Computed values

crystal & space group & case & functional & remark & result \\
\hline
YInO3 & P63cm & C substituting for O (site 3 of 4), 1 in 18 & DFT-r2SCAN & - & substitution energy 8.62 eV \\
SnAl$_{2}$Se & I$\bar{4}$2d & - & DFT-HSE06 & - & elastic stiffness coefficient c$_{44}$ 35.34 GPa; Hill-averaged Poisson ratio 0.272; aggregate compressional wave velocity V$_{P}$ 4.790 km s⁻¹; transverse sound velocity v$_{t}$ of the polycrystalline aggregate 2.679 km s⁻¹; θ$_{D}$ from elastic constants 296.6 K \\
In4FeRu3Ga4 & Imm2 & - & DFT-PBEsol & - & theoretical density 9.342 g cm⁻³; average nearest-neighbor distance 2.574 angstrom; lattice constant a 4.441 angstrom; unit-cell edge length b 9.381 angstrom; c 9.363 angstrom; mean Ru–neighbor distance (14 nearest neighbors) 2.930 angstrom \\
Hf$_{3}$Ge$_{3}$N$_{8}$ & C2 & Si$_{\mathrm{Ge}}$ (site 1 of 2), 1 in 6 & DFT-r2SCAN & - & lattice constant a 9.575 angstrom; unit-cell edge length b 7.490 angstrom; c 6.717 angstrom; average nearest-neighbor distance at the 4-coordinate dopant site 1.798 angstrom; ΔV/V (per-atom volumes) -0.872 % \\
AgCuGa2Te3Se & P1 & - & DFT-PBEsol & - & transverse sound velocity v$_{t}$ of the polycrystalline aggregate 1.933 km s⁻¹; θ$_{D}$ from elastic constants 215.3 K \\
GaPtV & Cmcm & Pt$_{\mathrm{Ga}}^{0}$, 24-atom cell, from the pure elements & DFT-r2SCAN & - & defect formation enthalpy ΔH$_{f}$ 0.18 eV \\
(010)-oriented Mo$_{2}$WTa surface & Immm & 11.2 Å film & DFT-HSE06 & doubtful: it includes the strain energy of another functional's geometry & surface energy 3.30 J/m^2 \\
CuNaS & P6$_{3}$/mmc & - & HISS & - & calculated largest E$_{g}$ near the Fermi energy 2.075 eV; calculated energy gap between occupied and unoccupied states 2.075 eV \\